compound & symmetry & case & theory & remark & result \\
\hline
amorphous-phase Ta60Ti15N25 & - & melt-quenched & r²SCAN on PBEsol geometries & a learned potential made the glass & rough fraction of the site-projected N(EF) on Ta sites 76 %; rough fraction of the site-projected N(EF) on Ti sites 21 %; rough fraction of the site-projected N(EF) on N sites 3 % \\
wolfram & Im-3m & random substitution of tungsten by molybdenum, 25.0 per 100 lattice sites & r²SCAN on PBEsol geometries & - & approximate percentage of the projected density of states at EF on W atoms 72 %; approximate percentage of the projected density of states at EF on Mo atoms 28 % \\
iridium & Fm-3m & random substitution of iridium by zinc, 5.8 per 100 lattice sites & r²SCAN on PBEsol geometries & - & approximate percentage of the projected density of states at EF on Ir atoms 99 %; approximate percentage of the projected density of states at EF on Zn atoms 1 % \\
amorphous-phase Ru72W18N10 & - & melt-quenched & r²SCAN on PBEsol geometries & a learned potential made the glass & rough fraction of the site-projected N(EF) on Ru sites 87 %; rough fraction of the site-projected N(EF) on W sites 12 %; rough fraction of the site-projected N(EF) on N sites 1 % \\
aluminium & Fm-3m & random substitution of aluminum by ruthenium, 12.0 per 100 lattice sites & r²SCAN on PBEsol geometries & - & approximate percentage of the projected density of states at EF on Al atoms 43 %; approximate percentage of the projected density of states at EF on Ru atoms 57 % \\
copper & Fm-3m & random substitution of copper by chlorine, 5.8 per 100 lattice sites & r²SCAN on PBEsol geometries & - & approximate percentage of the projected density of states at EF on Cu atoms 97 %; approximate percentage of the projected density of states at EF on Cl atoms 3 % \\
titanium disilicide & Fddd & random substitution of titanium by platinum, 11.9 per 100 lattice sites, or 36% of the Ti sites & r²SCAN on PBEsol geometries & many defects may have changed form on relaxing; a cell changed shape, which a film might not allow & approximate percentage of the projected density of states at EF on Ti atoms 57 %; approximate percentage of the projected density of states at EF on Si atoms 24 %; approximate percentage of the projected density of states at EF on Pt atoms 18 % \\
amorphous Mo36Si54O10 & - & melt-quenched & r²SCAN on PBEsol geometries & its elements have begun to separate, so it may depend on the cell's size; a learned potential made the glass & rough fraction of the site-projected N(EF) on Mo sites 89 %; rough fraction of the site-projected N(EF) on Si sites 10 %; rough fraction of the site-projected N(EF) on O sites 1 % \\
amorphous-phase Ti30Si45O25 & - & melt-quenched & r²SCAN on PBEsol geometries & its elements have begun to separate, so it may depend on the cell's size; a learned potential made the glass & rough fraction of the site-projected N(EF) on Ti sites 81 %; rough fraction of the site-projected N(EF) on Si sites 14 %; rough fraction of the site-projected N(EF) on O sites 5 % \\
scandium trialuminide & Pm-3m & random substitution of aluminum by zinc, 5.8 per 100 lattice sites, or 8% of the Al sites & r²SCAN on PBEsol geometries & - & approximate percentage of the projected density of states at EF on Sc atoms 71 %; approximate percentage of the projected density of states at EF on Al atoms 24 %; approximate percentage of the projected density of states at EF on Zn atoms 5 % \\
Pt2Al3 & P-3m1 & anti-site disordering, long-range order parameter 0.00, where 1 is ordered and 0 random & r²SCAN on PBEsol geometries & the lattice partly rebuilt itself on relaxing; a cell changed shape, which a film might not allow; not fully relaxed & approximate percentage of the projected density of states at EF on Al atoms 22 %; approximate percentage of the projected density of states at EF on Pt atoms 78 % \\
amorphous Ti54Al36C10 & - & melt-quenched & r²SCAN on PBEsol geometries & some light atoms bonded to each other; a learned potential made the glass & rough fraction of the site-projected N(EF) on Ti sites 96 %; rough fraction of the site-projected N(EF) on Al sites 3 %; rough fraction of the site-projected N(EF) on C sites 1 % \\